Simulation summary

With DFT (r2SCAN), we obtain for Be1 H7 K1 Os1 [P321, trigonal] (nonmagnetic calculation) a computed band gap of 3.41 eV.
Calculations on Cu5O4F [P-1] with DFT (r2SCAN) yield a computed band gap of 0.40 eV.
Calculations on In2 N4 W1 [R-3, rhombohedral] (nonmagnetic calculation) with DFT (r2SCAN) yield a computed band gap of 2.35 eV.
With hybrid DFT (HSE06), we obtain for BeAlAsTe [Pmn21] a computed band gap of 2.25 eV.
With hybrid DFT (HSE06), we obtain for Al1 Mn3 Na1 O8 [R-3m, rhombohedral] a computed band gap of 4.13 eV.
Calculations on F1 H6 Mn1 O11 Zn5 [P3m1, trigonal] with hybrid DFT (HSE06) yield a computed band gap of 1.19 eV.
Calculations on Ag1 Nb1 O4 Pd1 [Imm2, orthorhombic] with DFT (r2SCAN) yield a computed band gap of 1.35 eV.
Calculations on B2 O3 [Cc, monoclinic] with r²SCAN0 yield a computed band gap of 11.27 eV. In the lab, B2 O3 (amorphous) shows an optical gap of 7.2 eV.